We ran PBEsol on HSE06 bands + spin-orbit coupling on trigonal ZnBeSeTe (space group P3m1) and found that its μh,ab (300 K) is 277.8 cm² V⁻¹ s⁻¹, its hole mobility along the c axis at 300 K is 91.48 cm² V⁻¹ s⁻¹, its average μh in the strain plane at 300 K is 277.8 cm² V⁻¹ s⁻¹ and its hole mobility perpendicular to the strained plane at 300 K is 91.48 cm² V⁻¹ s⁻¹.
When trigonal Al₂PAs (space group P3m1) is calculated with PBEsol on HSE06 bands + spin-orbit coupling, the μh,ab (300 K) is 312.6 cm² V⁻¹ s⁻¹, the hole mobility along the c axis at 300 K is 87.23 cm² V⁻¹ s⁻¹, the average μh in the strain plane at 300 K is 312.6 cm² V⁻¹ s⁻¹ and the hole mobility perpendicular to the strained plane at 300 K is 87.23 cm² V⁻¹ s⁻¹.
We ran PBEsol on HSE06 bands + spin-orbit coupling on wurtzite indium nitride (space group P6₃mc) and found that its μh,ab (300 K) is 56.79 cm² V⁻¹ s⁻¹, its hole mobility along the c axis at 300 K is 41.79 cm² V⁻¹ s⁻¹, its average μh in the strain plane at 300 K is 56.79 cm² V⁻¹ s⁻¹ and its hole mobility perpendicular to the strained plane at 300 K is 41.79 cm² V⁻¹ s⁻¹. When it is measured, the hole mobility is 30 cm²/(V s) (wurtzite, 300 K).
When ZnSiN2 (space group P3m1) is calculated with PBEsol on HSE06 bands + spin-orbit coupling, the μh,ab (300 K) is 37.48 cm² V⁻¹ s⁻¹, the hole mobility along the c axis at 300 K is 11.57 cm² V⁻¹ s⁻¹, the average μh in the strain plane at 300 K is 24.53 cm² V⁻¹ s⁻¹ and the hole mobility perpendicular to the strained plane at 300 K is 37.48 cm² V⁻¹ s⁻¹.